Simulation summary

When a neutral Al vacancy defect (v$_\text{Al}$) (site 1 of 2) in Al$_{3}$Ni$_{2}$U (Cmmm) (36 atoms per supercell, pure elements as reference) is calculated with r2SCAN meta-GGA, the formation energy is 2.5 eV.
When the (110) face of AlMn$_{2}$W (Fm$\bar{3}$m) (4.1 Å slab) is calculated with DFT-LDA, the N(E) within ~0.2 eV of E$_{F}$ is 1.039 states/eV per atom, the spin polarisation near the Fermi level is -18.10 % and the maximum local spin moment is 1.661 Bohr magnetons.
We ran DFT (PBEsol) on a neutral Sb vacancy defect (v$_\text{Sb}$) in Al$_{4}$As$_{3}$Sb (Amm2) (48 atoms per supercell, pure elements as reference) and found that its formation energy is 2.7 eV.
When Au incorporated on the Co sublattice (Au$_\text{Co}$) (site 2 of 2) in Co$_{3}$RuSi$_{8}$ (Fmmm) (substitution level 1/6) is calculated with PET-OMat-S (machine-learned potential), the substitution energy is 1.3 eV.
When Ti substituting for Bi in Bi4Si3O12 (I-43d) (1 in 8) is calculated with HSE06 hybrid DFT, the a-axis lattice constant is 10.28 Å, the average distance from the impurity site to the 3 nearest atoms is 1.914 Å and the relative variation of the volume per atom is -2.299 %.
When KCuC2 (P42/mmc) is calculated with DFT-LDA, the calculated maximum bandgap in the neighbourhood of the Fermi energy is 1.839 eV and the calculated gap between the highest occupied and lowest unoccupied levels is 1.839 eV.
When a film with its surfaces parallel to the (001) planes of Bi$_{4}$Pt$_{2}$Rh (~12 Å thick, indexed on the ordered crystal's axes, outermost Bi replaced by Sn) is calculated with HSE06 hybrid DFT, the work function is 4.4 eV.
When the (11$\bar{2}$0) face of CdTlAsBr$_{6}$ (P312) (10.4 Å slab) is calculated with r2SCAN meta-GGA, the conduction band minimum below the vacuum level is 3.5 eV.